With DD-r²SCANH with spin-orbit coupling, we obtain for OsAsTe (P21/c) an energy by which the lowest direct gap exceeds the band gap with the DD-r2SCANH functional of 0.22 eV.
With DD-r²SCANH, we obtain for eitelite Na2Mg(CO3)2 an energy by which the lowest direct gap exceeds the band gap with the DD-r2SCANH functional of 0.10 eV.
With DD-r²SCANH with spin-orbit coupling, we obtain for Cu3 Li1 S2 (No. 4) an energy by which the lowest direct gap exceeds the band gap with the DD-r2SCANH functional of 0.02 eV.
With DD-r²SCANH with spin-orbit coupling, we obtain for LiAg3Ti2O6 (C2/m) an energy by which the lowest direct gap exceeds the band gap with the DD-r2SCANH functional of 0.06 eV.
With DD-r²SCANH with spin-orbit coupling, we obtain for Ruddlesden-Popper Sr2TiO4 (I4/mmm) an energy by which the lowest direct gap exceeds the band gap with the DD-r2SCANH functional of 0.16 eV.
Calculations on NaNO2 (sodium nitrite) (No. 113) with DD-r²SCANH yield an energy by which the lowest direct gap exceeds the band gap with the DD-r2SCANH functional of 0.39 eV.
With DD-r²SCANH with spin-orbit coupling, we obtain for F6 Na1 Rb1 Si1 (No. 216) an energy by which the lowest direct gap exceeds the band gap with the DD-r2SCANH functional of 0.00 eV.
Calculations on Ac2 I4 Te1 (No. 12) with DD-r²SCANH with spin-orbit coupling yield an energy by which the lowest direct gap exceeds the band gap with the DD-r2SCANH functional of 0.22 eV.
Calculations on Cl3 Ir1 S1 (No. 5) with DD-r²SCANH with spin-orbit coupling yield an energy by which the lowest direct gap exceeds the band gap with the DD-r2SCANH functional of 0.08 eV.
With DD-r²SCANH with spin-orbit coupling, we obtain for Bi2 O12 Pb3 Si3 (No. 4) an energy by which the lowest direct gap exceeds the band gap with the DD-r2SCANH functional of 0.22 eV.
With DD-r²SCANH with spin-orbit coupling, we obtain for Ba1 F6 Hg1 Pb1 (No. 44) an energy by which the lowest direct gap exceeds the band gap with the DD-r2SCANH functional of 0.53 eV.
With DD-r²SCANH, we obtain for Na1 S2 Sc1 (No. 227) an energy by which the lowest direct gap exceeds the band gap with the DD-r2SCANH functional of 0.00 eV.
Calculations on Cd1 Na2 Se2 (No. 36) with DD-r²SCANH with spin-orbit coupling yield an energy by which the lowest direct gap exceeds the band gap with the DD-r2SCANH functional of 0.00 eV.
With DD-r²SCANH with spin-orbit coupling, we obtain for LaTaON2 (I212121) an energy by which the lowest direct gap exceeds the band gap with the DD-r2SCANH functional of 0.18 eV.
With DD-r²SCANH with spin-orbit coupling, we obtain for B1 Mg2 O6 Ta1 (No. 63) an energy by which the lowest direct gap exceeds the band gap with the DD-r2SCANH functional of 0.00 eV.
With DD-r²SCANH with spin-orbit coupling, we obtain for Br4 Li1 Sc1 (No. 13) an energy by which the lowest direct gap exceeds the band gap with the DD-r2SCANH functional of 0.09 eV.